First-principles data

When the etch step (*O)3Si(OH) + HF(g) → (*O)3SiF + H2O(g) (HF replacing OH, with a neighbouring group of the surface as the proton's relay) on amorphous SiO2 with a surface OH concentration of 4.1 × 10¹⁴ cm⁻² (initial Si site coordination: 4 O at 1.59/1.61/1.64/1.65 Å, A_cell = 1.45 nm²) is calculated with HSE06-D3(BJ)//r2SCAN+rVV10 (remark: not checked against measurements; one patch of a glass that a learned potential made; one site of one small amorphous model; the surface is metastable, as it has a lower form), the adsorption energy before reaction (negative if bound) is -0.74 eV, the reaction energy (from the separated reactants to the separated products) is -0.29 eV, the reaction energy (from the separated reactants to the adsorbed products, before desorption) is -0.33 eV and the desorption energy of the gaseous product is 0.04 eV.
We ran RPBE//r2SCAN+rVV10 on the reaction SiH3CH3(g) → SiH2CH3* + H* (dissociative adsorption) at neighbouring atoms of two dimers in one row (bare Si and bare Si) on otherwise H-covered Si(001)-2×1 (2.36 nm² cell) (remark: not checked against measurements) and found that its adsorption energy before reaction (negative if bound) is 0.08 eV and its reaction energy (from the separated reactants to the product) is -1.97 eV.
We ran HSE06-D3(BJ)//r2SCAN+rVV10 on the reaction BH3(g) → BH2* + H* (dissociative adsorption) at two bonded surface atoms (bare Ge and bare Ge) on otherwise hydrogen-terminated Ge(110) surface (1.36 nm² slab cell) (remark: not checked against measurements) and found that its adsorption energy before reaction (negative if bound) is -1.19 eV and its reaction energy (from the separated reactants to the product) is -1.43 eV.
We ran HSE06-D3(BJ)//r2SCAN+rVV10 on the reaction Ge2H6(g) → Ge2H5* + H* (dissociative adsorption) at the two atoms of one dimer (bare Ge and bare Ge) on otherwise H-covered Si(001)-2×1 (2.36 nm² cell) (remark: not checked against measurements) and found that its adsorption energy before reaction (negative if bound) is -0.72 eV and its reaction energy (from the separated reactants to the product) is -2.31 eV.